Relaxed structures from a DFT study of SiH3 adsorbed on Si-terminated NbSi2(10-12) precovered with 9.1 Cl per nm²

They can include metastable forms and reference structures, such as a clean host or a free molecule. Learned potentials proposed many of the starting structures, and made any amorphous part.

A slab (Cl14H3Nb27Si61), relaxed in rev-vdW-DF2 with the first 45 atoms held:
105
Lattice="14.3393 0 0 -4.658 10.7008 0 0 0 25" pbc="T T F"
Si 10.837 1.617 6
Si 6.56 2.243 6.037
Si -0.275 5.184 6
Si 9.787 5.81 6.037
Si 2.952 8.751 6
Si -1.325 9.377 6.037
Si 13.782 0.504 6.487
Si 2.67 4.071 6.487
Si 5.897 7.638 6.487
Nb 8.364 0.541 6.881
Si 4.105 1.081 6.863
Nb 11.592 4.108 6.881
Si 7.332 4.648 6.863
Nb 0.479 7.674 6.881
Si 10.559 8.215 6.863
Nb 0.284 2.986 7.313
Nb 3.511 6.553 7.313
Nb 6.738 10.12 7.313
Nb 1.702 0.082 7.744
Nb 4.929 3.648 7.744
Nb 8.156 7.215 7.744
Si 9.119 3.031 7.763
Si -1.993 6.598 7.763
Si 1.234 10.165 7.763
Si 12.238 1.901 8.138
Si 1.126 5.468 8.138
Si 4.353 9.035 8.138
Si 6.803 2.023 8.588
Si 2.526 2.649 8.626
Si 10.03 5.59 8.588
Si 5.753 6.216 8.626
Si -1.082 9.157 8.588
Si 8.981 9.783 8.626
Si 9.748 0.911 9.076
Si -1.364 4.478 9.076
Si 1.863 8.045 9.076
Nb 4.331 0.947 9.47
Si 0.071 1.487 9.451
Nb 7.558 4.514 9.47
Si 3.298 5.054 9.451
Nb 10.785 8.081 9.47
Si 6.525 8.621 9.451
Nb 10.589 3.393 9.901
Nb -0.523 6.96 9.901
Nb 2.704 10.526 9.901
Nb 12.033 0.498 10.326
Nb 0.893 4.053 10.294
Si 8.332 7.027 10.328
Nb 4.101 7.634 10.342
Si -2.787 10.591 10.329
Si 5.124 3.444 10.354
Si 8.235 2.278 10.674
Si 11.447 5.831 10.736
Si 0.354 9.423 10.694
Si 2.693 2.39 11.219
Si 12.821 3.082 11.177
Si 5.991 5.961 11.212
Si 1.701 6.617 11.28
Si 9.171 9.561 11.3
Si 4.95 10.197 11.285
Si -2.164 8.508 11.633
Si 5.722 1.323 11.677
Si 8.952 4.966 11.752
Nb 0.295 1.389 11.984
Nb 3.514 4.945 11.975
Nb 6.733 8.485 11.994
Si 10.489 1.836 12.079
Si -0.724 5.484 12.078
Si 2.535 8.999 12.075
Nb 3.396 0.176 12.425
Nb 9.847 7.339 12.449
Nb 6.584 3.737 12.563
Nb 7.96 0.934 12.813
Nb 0.028 8.008 12.822
Si 0.905 3.868 12.91
Si 12.325 0.448 12.971
Nb 11.302 4.395 12.978
Si 4.463 7.346 12.959
Si 4.182 2.757 13.076
Si 9 3.174 13.344
Si 7.459 6.453 13.291
Si -3.714 9.882 13.285
Si -2.233 6.938 13.605
Si 1.199 10.204 13.649
Si 13.142 2.697 13.798
Si 2.453 5.209 14.222
Si 6.264 9.536 14.226
Cl 3.351 1.539 14.679
Cl 6.704 2.221 14.702
Cl 6.31 5.28 14.726
Cl 9.306 0.165 14.885
Cl 1.05 6.744 14.852
Cl 9.054 6.848 14.876
Cl 3.999 7.747 15.007
Cl -1.406 8.572 14.961
Cl 9.849 3.638 15.211
Cl -2.066 5.515 15.241
Si -4.095 10.013 15.64
Cl 1.364 10.044 15.75
Cl -0.752 2.563 15.857
H 8.901 10.584 15.867
Cl 2.9 4.509 16.122
H 1.591 0.241 16.19
Cl 6.832 9.035 16.158
H 10.377 8.705 16.338

A slab (Cl14H3Nb27Si61), relaxed in rev-vdW-DF2 with the first 45 atoms held:
105
Lattice="14.3393 0 0 -4.658 10.7008 0 0 0 25" pbc="T T F"
Si 10.837 1.617 6
Si 6.56 2.243 6.037
Si -0.275 5.184 6
Si 9.787 5.81 6.037
Si 2.952 8.751 6
Si -1.325 9.377 6.037
Si 13.782 0.504 6.487
Si 2.67 4.071 6.487
Si 5.897 7.638 6.487
Nb 8.364 0.541 6.881
Si 4.105 1.081 6.863
Nb 11.592 4.108 6.881
Si 7.332 4.648 6.863
Nb 0.479 7.674 6.881
Si 10.559 8.215 6.863
Nb 0.284 2.986 7.313
Nb 3.511 6.553 7.313
Nb 6.738 10.12 7.313
Nb 1.702 0.082 7.744
Nb 4.929 3.648 7.744
Nb 8.156 7.215 7.744
Si 9.119 3.031 7.763
Si -1.993 6.598 7.763
Si 1.234 10.165 7.763
Si 12.238 1.901 8.138
Si 1.126 5.468 8.138
Si 4.353 9.035 8.138
Si 6.803 2.023 8.588
Si 2.526 2.649 8.626
Si 10.03 5.59 8.588
Si 5.753 6.216 8.626
Si -1.082 9.157 8.588
Si 8.981 9.783 8.626
Si 9.748 0.911 9.076
Si -1.364 4.478 9.076
Si 1.863 8.045 9.076
Nb 4.331 0.947 9.47
Si 0.071 1.487 9.451
Nb 7.558 4.514 9.47
Si 3.298 5.054 9.451
Nb 10.785 8.081 9.47
Si 6.525 8.621 9.451
Nb 10.589 3.393 9.901
Nb -0.523 6.96 9.901
Nb 2.704 10.526 9.901
Nb 12.008 0.494 10.293
Nb 0.886 4.074 10.293
Si 8.336 7.019 10.319
Nb 4.125 7.592 10.277
Si -2.782 10.609 10.346
Si 5.091 3.456 10.364
Si 8.223 2.279 10.674
Si 11.423 5.833 10.721
Si 0.317 9.424 10.692
Si 12.857 3.115 11.233
Si 1.716 6.642 11.219
Si 4.959 10.215 11.224
Si 2.628 2.455 11.287
Si 6.005 5.984 11.252
Si 9.199 9.576 11.27
Si -2.136 8.502 11.635
Si 5.701 1.326 11.681
Si 8.944 4.952 11.749
Nb 0.258 1.376 12.006
Nb 3.552 5.005 11.985
Si -0.779 5.444 12.031
Nb 6.773 8.519 12.001
Si 10.486 1.833 12.073
Si 2.471 9.021 12.104
Nb 3.391 0.189 12.44
Nb 9.857 7.34 12.425
Nb 6.581 3.708 12.555
Si 12.285 0.289 12.847
Nb 7.946 0.885 12.8
Nb 0.039 7.963 12.832
Si 4.447 8.002 12.828
Nb 11.241 4.392 12.982
Si 4.17 2.761 13.082
Si 1.255 4.8 13.161
Si 8.97 3.132 13.318
Si 7.554 6.487 13.273
Si -3.699 9.918 13.282
Si -2.23 6.892 13.601
Si 1.12 10.195 13.661
Si 12.659 2.366 13.942
Si 0.728 2.785 14.163
Cl 3.943 6.397 14.154
Si 6.239 9.413 14.265
Cl 6.697 2.154 14.698
Cl 1.002 6.499 14.745
Cl 3.45 1.474 14.758
Cl 6.665 5.216 14.756
Cl 9.252 0.001 14.887
Cl 9.195 7.1 14.887
Cl -1.47 8.473 14.979
Cl 9.702 3.786 15.169
Cl -2.053 5.402 15.216
Cl -4.221 10.13 15.324
Cl 1.381 9.926 15.744
Cl 12.303 1.775 15.974
Cl 6.728 8.854 16.183
Si 1.061 3.12 16.477
H 2.382 3.819 16.575
H 0.005 4.018 17.023
H 1.12 1.84 17.237

A slab (Cl14H3Nb27Si61), relaxed in rev-vdW-DF2 with the first 45 atoms held:
105
Lattice="14.3393 0 0 -4.658 10.7008 0 0 0 25" pbc="T T F"
Si 10.837 1.617 6
Si 6.56 2.243 6.037
Si -0.275 5.184 6
Si 9.787 5.81 6.037
Si 2.952 8.751 6
Si -1.325 9.377 6.037
Si 13.782 0.504 6.487
Si 2.67 4.071 6.487
Si 5.897 7.638 6.487
Nb 8.364 0.541 6.881
Si 4.105 1.081 6.863
Nb 11.592 4.108 6.881
Si 7.332 4.648 6.863
Nb 0.479 7.674 6.881
Si 10.559 8.215 6.863
Nb 0.284 2.986 7.313
Nb 3.511 6.553 7.313
Nb 6.738 10.12 7.313
Nb 1.702 0.082 7.744
Nb 4.929 3.648 7.744
Nb 8.156 7.215 7.744
Si 9.119 3.031 7.763
Si -1.993 6.598 7.763
Si 1.234 10.165 7.763
Si 12.238 1.901 8.138
Si 1.126 5.468 8.138
Si 4.353 9.035 8.138
Si 6.803 2.023 8.588
Si 2.526 2.649 8.626
Si 10.03 5.59 8.588
Si 5.753 6.216 8.626
Si -1.082 9.157 8.588
Si 8.981 9.783 8.626
Si 9.748 0.911 9.076
Si -1.364 4.478 9.076
Si 1.863 8.045 9.076
Nb 4.331 0.947 9.47
Si 0.071 1.487 9.451
Nb 7.558 4.514 9.47
Si 3.298 5.054 9.451
Nb 10.785 8.081 9.47
Si 6.525 8.621 9.451
Nb 10.589 3.393 9.901
Nb -0.523 6.96 9.901
Nb 2.704 10.526 9.901
Nb 12.029 0.487 10.321
Nb 0.883 4.051 10.333
Si 8.343 7.016 10.32
Nb 4.127 7.601 10.288
Si -2.785 10.606 10.326
Si 5.105 3.457 10.368
Si 8.228 2.28 10.68
Si 11.441 5.831 10.724
Si 0.302 9.427 10.673
Si 12.795 3.051 11.157
Si 5.99 5.977 11.245
Si 4.972 10.245 11.192
Si 2.678 2.443 11.253
Si 1.702 6.597 11.305
Si 9.216 9.553 11.268
Si -2.17 8.524 11.645
Si 5.712 1.331 11.683
Si 8.971 4.94 11.744
Nb 0.249 1.367 11.964
Si -0.758 5.547 12.048
Nb 6.791 8.529 11.988
Si 10.5 1.821 12.088
Nb 3.581 5.008 12.055
Si 2.417 9.036 12.074
Nb 3.381 0.205 12.42
Nb 9.853 7.327 12.453
Nb 6.612 3.701 12.559
Nb 7.964 0.881 12.808
Nb 0.021 8.022 12.825
Si 4.443 8.217 12.806
Si 12.281 0.328 12.929
Si 0.437 3.734 13.02
Nb 11.306 4.388 12.957
Si 4.169 2.77 13.104
Si 7.529 6.448 13.215
Si 9.018 3.139 13.336
Si -3.7 9.891 13.277
Si -2.228 6.922 13.617
Si 1.106 10.252 13.657
Si 12.835 2.445 13.854
Si 2.01 4.891 14.201
Cl 4.148 6.582 14.173
Si 6.241 9.407 14.276
Cl 3.333 1.509 14.694
Cl 6.679 2.154 14.689
Cl 6.725 5.182 14.758
Cl 1.108 6.783 14.837
Cl 9.281 0.049 14.924
Cl 9.214 7.054 14.913
Cl -1.433 8.533 14.977
Cl 9.811 3.677 15.205
Cl -2.007 5.457 15.218
Si -4.204 10.043 15.598
H 8.666 10.236 15.708
Cl 1.343 10.016 15.752
Cl 13.085 2.319 15.941
H 1.153 0.563 16.09
Cl 2.555 4.318 16.134
Cl 6.513 8.635 16.175
H -3.786 8.895 16.448

A slab (Cl14H3Nb27Si61), relaxed in rev-vdW-DF2 with the first 45 atoms held:
105
Lattice="14.3393 0 0 -4.658 10.7008 0 0 0 25" pbc="T T F"
Si 10.837 1.617 6
Si 6.56 2.243 6.037
Si -0.275 5.184 6
Si 9.787 5.81 6.037
Si 2.952 8.751 6
Si -1.325 9.377 6.037
Si 13.782 0.504 6.487
Si 2.67 4.071 6.487
Si 5.897 7.638 6.487
Nb 8.364 0.541 6.881
Si 4.105 1.081 6.863
Nb 11.592 4.108 6.881
Si 7.332 4.648 6.863
Nb 0.479 7.674 6.881
Si 10.559 8.215 6.863
Nb 0.284 2.986 7.313
Nb 3.511 6.553 7.313
Nb 6.738 10.12 7.313
Nb 1.702 0.082 7.744
Nb 4.929 3.648 7.744
Nb 8.156 7.215 7.744
Si 9.119 3.031 7.763
Si -1.993 6.598 7.763
Si 1.234 10.165 7.763
Si 12.238 1.901 8.138
Si 1.126 5.468 8.138
Si 4.353 9.035 8.138
Si 6.803 2.023 8.588
Si 2.526 2.649 8.626
Si 10.03 5.59 8.588
Si 5.753 6.216 8.626
Si -1.082 9.157 8.588
Si 8.981 9.783 8.626
Si 9.748 0.911 9.076
Si -1.364 4.478 9.076
Si 1.863 8.045 9.076
Nb 4.331 0.947 9.47
Si 0.071 1.487 9.451
Nb 7.558 4.514 9.47
Si 3.298 5.054 9.451
Nb 10.785 8.081 9.47
Si 6.525 8.621 9.451
Nb 10.589 3.393 9.901
Nb -0.523 6.96 9.901
Nb 2.704 10.526 9.901
Nb 12.008 0.494 10.293
Nb 0.886 4.074 10.293
Si 8.335 7.019 10.319
Nb 4.125 7.592 10.278
Si -2.782 10.609 10.347
Si 5.09 3.456 10.364
Si 8.222 2.279 10.674
Si 11.423 5.833 10.721
Si 0.316 9.424 10.692
Si 12.857 3.115 11.233
Si 1.716 6.642 11.219
Si 4.959 10.215 11.224
Si 2.628 2.455 11.288
Si 6.005 5.984 11.253
Si 9.198 9.576 11.269
Si -2.136 8.502 11.635
Si 5.7 1.326 11.682
Si 8.943 4.954 11.75
Nb 0.258 1.376 12.006
Nb 3.552 5.005 11.985
Si -0.78 5.445 12.029
Nb 6.772 8.518 12.002
Si 10.487 1.833 12.073
Si 2.471 9.021 12.103
Nb 3.39 0.189 12.441
Nb 9.857 7.34 12.424
Nb 6.58 3.707 12.555
Si 12.285 0.286 12.847
Nb 7.945 0.885 12.8
Nb 0.039 7.962 12.832
Si 4.445 8.003 12.829
Nb 11.24 4.392 12.982
Si 4.169 2.761 13.083
Si 1.254 4.804 13.16
Si 8.97 3.132 13.317
Si 7.557 6.49 13.279
Si -3.7 9.917 13.281
Si -2.231 6.892 13.601
Si 1.12 10.195 13.662
Si 12.653 2.363 13.941
Si 0.723 2.789 14.158
Cl 3.943 6.397 14.153
Si 6.234 9.408 14.266
Cl 6.696 2.153 14.698
Cl 1.002 6.498 14.747
Cl 3.449 1.47 14.758
Cl 6.661 5.214 14.755
Cl 9.253 0.005 14.888
Cl 9.188 7.097 14.886
Cl -1.469 8.475 14.978
Cl 9.702 3.784 15.17
Cl -2.054 5.403 15.215
Cl -4.225 10.127 15.323
Cl 1.381 9.926 15.745
Cl 12.305 1.774 15.975
Cl 6.714 8.841 16.184
Si 1.058 3.12 16.472
H 2.37 3.838 16.566
H -0.008 4.004 17.022
H 1.138 1.84 17.228

A slab (Cl14H3Nb27Si61), relaxed in rev-vdW-DF2 with the first 45 atoms held:
105
Lattice="14.3393 0 0 -4.658 10.7008 0 0 0 25" pbc="T T F"
Si 10.837 1.617 6
Si 6.56 2.243 6.037
Si -0.275 5.184 6
Si 9.787 5.81 6.037
Si 2.952 8.751 6
Si -1.325 9.377 6.037
Si 13.782 0.504 6.487
Si 2.67 4.071 6.487
Si 5.897 7.638 6.487
Nb 8.364 0.541 6.881
Si 4.105 1.081 6.863
Nb 11.592 4.108 6.881
Si 7.332 4.648 6.863
Nb 0.479 7.674 6.881
Si 10.559 8.215 6.863
Nb 0.284 2.986 7.313
Nb 3.511 6.553 7.313
Nb 6.738 10.12 7.313
Nb 1.702 0.082 7.744
Nb 4.929 3.648 7.744
Nb 8.156 7.215 7.744
Si 9.119 3.031 7.763
Si -1.993 6.598 7.763
Si 1.234 10.165 7.763
Si 12.238 1.901 8.138
Si 1.126 5.468 8.138
Si 4.353 9.035 8.138
Si 6.803 2.023 8.588
Si 2.526 2.649 8.626
Si 10.03 5.59 8.588
Si 5.753 6.216 8.626
Si -1.082 9.157 8.588
Si 8.981 9.783 8.626
Si 9.748 0.911 9.076
Si -1.364 4.478 9.076
Si 1.863 8.045 9.076
Nb 4.331 0.947 9.47
Si 0.071 1.487 9.451
Nb 7.558 4.514 9.47
Si 3.298 5.054 9.451
Nb 10.785 8.081 9.47
Si 6.525 8.621 9.451
Nb 10.589 3.393 9.901
Nb -0.523 6.96 9.901
Nb 2.704 10.526 9.901
Nb 12.005 0.483 10.281
Nb 0.891 4.074 10.326
Si 8.308 6.989 10.301
Nb 4.125 7.587 10.282
Si -2.785 10.618 10.33
Si 5.086 3.451 10.38
Si 8.228 2.276 10.688
Si 11.426 5.84 10.724
Si 0.32 9.422 10.718
Si 5.989 5.967 11.213
Si 1.72 6.675 11.216
Si 9.151 9.534 11.155
Si 4.957 10.236 11.227
Si 12.874 3.118 11.282
Si 2.664 2.538 11.368
Si -2.115 8.49 11.635
Si 5.696 1.341 11.7
Si 9.021 4.917 11.714
Nb 6.761 8.51 11.945
Nb 0.224 1.299 12.006
Nb 3.566 5.029 11.989
Si -0.737 5.449 12.036
Si 10.505 1.795 12.123
Si 2.444 9.081 12.157
Nb 9.806 7.351 12.373
Nb 3.308 0.257 12.472
Nb 6.63 3.726 12.544
Nb 7.944 0.883 12.82
Si 4.434 8.024 12.824
Si 12.222 0.297 12.863
Nb 0.057 7.953 12.885
Si -3.712 9.782 13.025
Nb 11.318 4.443 13.062
Si 7.518 6.383 13.092
Si 4.206 2.885 13.315
Si 9.025 3.149 13.349
Si 1.31 5.151 13.264
Si -2.28 6.898 13.476
Si 0.94 10.308 13.698
Si 13.011 2.412 13.91
Cl 4.108 6.364 14.144
Si 6.227 9.45 14.219
H 2.971 0.657 14.327
Si 1.454 1.312 14.278
Cl 6.857 2.219 14.687
H 1.673 2.792 14.674
Cl 9.663 8.736 14.68
Cl 6.895 5.339 14.828
Cl 1.245 6.943 14.856
Cl 4.512 10.604 14.921
Si 0.179 3.909 14.969
Cl -1.574 8.246 15.031
Cl 9.822 3.836 15.19
Cl 4.003 3.103 15.44
Cl -1.727 5.127 15.411
H 1.051 0.707 15.584
Cl 12.442 1.516 15.817
Cl 1.073 10.224 15.806
Cl 6.717 8.721 16.094
Cl 0.876 4.009 16.927

A slab (Cl14Nb27Si60), relaxed in rev-vdW-DF2 with the first 45 atoms held:
101
Lattice="14.3393 0 0 -4.658 10.7008 0 0 0 25" pbc="T T F"
Si 10.837 1.617 6
Si 6.56 2.243 6.037
Si -0.275 5.184 6
Si 9.787 5.81 6.037
Si 2.952 8.751 6
Si -1.325 9.377 6.037
Si 13.782 0.504 6.487
Si 2.67 4.071 6.487
Si 5.897 7.638 6.487
Nb 8.364 0.541 6.881
Si 4.105 1.081 6.863
Nb 11.592 4.108 6.881
Si 7.332 4.648 6.863
Nb 0.479 7.674 6.881
Si 10.559 8.215 6.863
Nb 0.284 2.986 7.313
Nb 3.511 6.553 7.313
Nb 6.738 10.12 7.313
Nb 1.702 0.082 7.744
Nb 4.929 3.648 7.744
Nb 8.156 7.215 7.744
Si 9.119 3.031 7.763
Si -1.993 6.598 7.763
Si 1.234 10.165 7.763
Si 12.238 1.901 8.138
Si 1.126 5.468 8.138
Si 4.353 9.035 8.138
Si 6.803 2.023 8.588
Si 2.526 2.649 8.626
Si 10.03 5.59 8.588
Si 5.753 6.216 8.626
Si -1.082 9.157 8.588
Si 8.981 9.783 8.626
Si 9.748 0.911 9.076
Si -1.364 4.478 9.076
Si 1.863 8.045 9.076
Nb 4.331 0.947 9.47
Si 0.071 1.487 9.451
Nb 7.558 4.514 9.47
Si 3.298 5.054 9.451
Nb 10.785 8.081 9.47
Si 6.525 8.621 9.451
Nb 10.589 3.393 9.901
Nb -0.523 6.96 9.901
Nb 2.704 10.526 9.901
Nb 12.017 0.507 10.296
Nb 0.901 4.053 10.316
Si 8.328 7.027 10.332
Nb 4.105 7.631 10.346
Si 5.119 3.437 10.364
Si -2.768 10.582 10.358
Si 8.226 2.283 10.678
Si 11.436 5.832 10.737
Si 0.359 9.421 10.71
Si 2.71 2.361 11.236
Si 12.826 3.087 11.177
Si 5.993 5.962 11.226
Si 9.143 9.541 11.174
Si 1.701 6.629 11.292
Si 4.951 10.194 11.291
Si -2.168 8.498 11.573
Si 5.693 1.298 11.7
Si 8.945 4.981 11.778
Nb 0.291 1.379 11.988
Nb 3.512 4.955 11.982
Nb 6.737 8.489 11.998
Si 10.475 1.838 12.057
Si -0.702 5.464 12.064
Si 2.547 8.987 12.087
Nb 9.838 7.376 12.465
Nb 3.377 0.095 12.611
Nb 6.582 3.723 12.577
Nb 7.969 0.94 12.821
Nb 0.004 8.034 12.823
Si 12.327 0.465 12.892
Si 0.896 3.869 12.951
Nb 11.326 4.383 12.995
Si 4.488 7.362 12.987
Si 4.172 2.789 13.108
Si -3.807 9.846 13.13
Si 7.464 6.484 13.332
Si 9.006 3.185 13.359
Si -2.209 6.859 13.498
Si 1.264 10.199 13.686
Si 13.149 2.661 13.824
Si 2.408 5.265 14.222
Si 6.378 9.648 14.223
Cl 3.31 1.649 14.742
Cl 6.713 2.209 14.718
Cl 6.349 5.263 14.74
Cl -1.477 9.117 14.711
Cl 9.343 0.166 14.892
Cl 1.034 6.843 14.863
Cl 9.071 6.875 14.91
Cl 4.124 7.743 15.063
Cl 9.899 3.648 15.212
Cl -2.061 5.678 15.299
Cl -0.763 2.25 15.843
Cl 1.455 10.016 15.777
Cl 2.865 4.601 16.135
Cl 7.26 9.454 16.086
